Crystal  Space group  Case  Theory  Remark  Result
SnGe4  Cm  Bi substituting for Sn (site 1 of 2), 1 in 6  GGA-PBEsol  -  substitution energy 0.88 eV
Bi3AuNi  P2_1/m, monoclinic  -  HSE  -  DOS near EF (about ±0.4 eV) 0.353 states/eV per atom
InCa2  Pnma, orthorhombic  -  r²SCAN  -  DOS near EF (about ±0.4 eV) 0.715 states/eV per atom
AlNiFeTi  F-43m, cubic  neutral vacant Fe site (VFe), 32-atom cell  r²SCAN  doubtful  DOS near EF (about ±0.4 eV) 0.452 states/eV per atom; spin polarization around the Fermi energy 31.97 %; M_tot per cell 5.982 μ_B; highest spin moment of any atom 1.327 μ_B
Co3Hf2Ge(10-10) surface  P6_3/mmc, hexagonal  12.9 Å film  GGA-PBEsol  -  γ_surf 2.71 J m-2
CoRhNb2(1 1 0) surface  P4/mmm, tetragonal  7.9 Å film  r²SCAN  -  calculated bandgap 0.00 eV
LiBeAs  P63mc  (11-20) surface, 7.7 Å film  r²SCAN  -  electron affinity 2.86 eV
USbSe(1 0 0) surface  P4/nmm, tetragonal  10.2 Å film  GGA-PBEsol  -  work function φ 3.91 eV
Al5CuNi6  C2/m, monoclinic  Ga atom occupying a Ni lattice site (GaNi) (next to 7 Al, 1 Cu and 6 Ni), 1 in 12  r²SCAN  -  DOS near EF (about ±0.4 eV) 0.413 states/eV per atom
Al2ZrSi(1 0 0) surface  I4/mmm, tetragonal  7.7 Å film  GGA-PBEsol  -  work function φ 4.39 eV
Pt3W(0001) surface  P6_3/mmc, hexagonal  9.2 Å film  r²SCAN  -  γ_surf 1.88 J m-2
CdPb4S5(0 0 1) surface  I4/m, tetragonal  8.8 Å film  HISS  doubtful: it includes the strain energy of another functional's geometry  γ_surf 0.23 J m-2
Zn2Cd2STe3  Pm, monoclinic  neutral Te on the S site (TeS), 32-atom cell, from the pure elements  r²SCAN  -  E_f 0.68 eV
Sc8C3NS3  R-3m  neutral C-on-S antisite, 30-atom cell  LDA  doubtful: the average over energy may be far from the value at the Fermi level itself, and can even change the other way  DOS near EF (about ±0.4 eV) 0.302 states/eV per atom
Hf4Ru5Sn  P4/mmm  -  MACE-MPA-0 (machine-learned potential)  -  mean atomic volume 17.0 Å^3/atom
AlIn5P2As4  P3m1, trigonal  neutral vacant P site (VP) (next to 4 In), 48-atom cell, from the pure elements  HSE  doubtful: it includes the strain energy of another functional's geometry  E_f 2.74 eV
Cs2TeCl4I2(1 0 1) surface  I4/mmm, tetragonal  12.5 Å film  PET-OMat-S (machine-learned potential)  -  γ_surf 0.02 J m-2
Al3CuRu  I4mm, tetragonal  -  GGA-PBEsol  -  ΔHf -0.42 eV/atom
YMg15  P-6m2, hexagonal  Li atom occupying a Mg lattice site (LiMg) (site 5 of 5), 1 in 30  rev-vdW-DF2  -  DOS near EF (about ±0.4 eV) 0.448 states/eV per atom
MnZr2Hf3  Cmmm, orthorhombic  -  r²SCAN  -  mean atomic volume 20.4 Å^3/atom
Al2PAs  C2/m, monoclinic  neutral vacant P site (VP), 32-atom cell, from the pure elements  HSE  doubtful: it includes the strain energy of another functional's geometry  E_f 1.90 eV
SrCuP  P-6m2  Ba substituting for Sr, 1 in 8  vdW-DF2  -  DOS near EF (about ±0.4 eV) 0.198 states/eV per atom
MgHgS2  Pmc21  (010) surface, 7.0 Å film  HSEsol  -  ionisation energy 6.87 eV
Cu5NiCo  I4mm, tetragonal  -  r²SCAN  -  lattice parameter a 2.497 angstrom; c-axis length 25.15 angstrom
HfMgN2  I4_1/amd, tetragonal  Zn atom occupying a Mg lattice site (ZnMg), 1 in 8  GGA-PBEsol  -  substitution energy 2.28 eV
YNaK2I6  R3, rhombohedral  S atom occupying an I lattice site (SI) (site 2 of 2), 1 in 18  GGA-PBEsol  -  M_tot per cell 1 μ_B; highest spin moment of any atom 0.491 μ_B
Pt6FeV2(10-10) surface  P-62m, hexagonal  19.1 Å film  GGA-PBEsol  not the ground state; doubtful: the cells may be in different spin or electronic states, so their differences needn't come from the stated change  DOS near EF (about ±0.2 eV) 0.830 states/eV per atom; spin polarization around the Fermi energy -11.80 %; highest spin moment of any atom 3.029 μ_B
TiHf5C5N  P2/m  neutral H interstitial, 24-atom cell, from the pure elements  r²SCAN-L  doubtful: it includes the strain energy of another functional's geometry  E_f 1.11 eV
Al5GaNi6  Cmmm, orthorhombic  -  GGA-PBEsol  -  Debye temperature ΘD from the average sound velocity 498.8 K
AuNi4La  P-6m2, hexagonal  neutral vacant Ni site (VNi) (8-fold site), 36-atom cell  GGA-PBEsol  doubtful  M_tot per cell 4.387 μ_B
GaIn4Ti5(1 1 0) surface  P4/mmm, tetragonal  8.3 Å film  HSE  -  DOS near EF (about ±0.2 eV) 0.750 states/eV per atom
CaO2  C2/c, monoclinic  Y atom occupying a Ca lattice site (YCa), 5.56% Y  r²SCAN  -  lattice parameter a 7.144 angstrom; unit-cell edge length b 3.551 angstrom; c-axis length 6.704 angstrom; ⟨d⟩ from the doped site to its 8 NNs 2.336 angstrom; volumetric strain based on volume per atom 0.396 %